The reaction O-Fe(C5H5)* + NH3 → O-Fe(NH2)* + CpH (co-reactant's ligand exchange; following O-H* + FeCp2 → O-Fe(C5H5)* + CpH; the grafted Fe is bonded to one O and one OH of the surface) on α-cristobalite SiO2(101) with 4.9 single silanols per nm² (1.63 nm² cell) was studied in transition-state theory on r2SCAN+rVV10 (remark: this method missed its lab check on barriers; a lower path may exist; the products lie above the transition state), where its log10 r (r in s⁻¹ per free site), from the gas phase at 1 Torr and 200 °C equals -3.3, its log10 r (r in s⁻¹ per free site), from the gas phase at 1 Torr and 300 °C equals -2.3, its log10 r (r in s⁻¹ per free site), from the gas phase at 1 Torr and 400 °C equals -1.7, its log10(k/s⁻¹) from the adsorbed state at 100 °C equals -6.0, its log10(k/s⁻¹) from the adsorbed state at 200 °C equals -2.2 and its log10(k/s⁻¹) from the adsorbed state at 300 °C equals 0.4. The etch step (*Ge)(*GeH)2Ge• + CH3F(g) → (*Ge)(*GeH)2GeF + CH3(g) (the dangling bond taking F from CH3F) on Ge(110), with one H on each top Ge atom (1.36 nm² cell) was studied in transition-state theory on HSE06-D3(BJ)//r2SCAN+rVV10 (remark: this method missed its lab check on barriers; semilocal DFT tends to lower or remove radicals' barriers), where its log₁₀ of the barrier-crossing rate (s⁻¹ per free site) from the gas phase at 25 °C and 1 Torr equals -13.6, its log₁₀ of the barrier-crossing rate (s⁻¹ per free site) from the gas phase at 250 °C and 1 Torr equals -6.1, its log₁₀ of the barrier-crossing rate (s⁻¹ per free site) from the gas phase at 600 °C and 1 Torr equals -1.8, its log10(k/s⁻¹) for barrier crossing from the adsorbed state at 25 °C equals -6.9 and its log10(k/s⁻¹) for barrier crossing from the adsorbed state at 250 °C equals 1.4.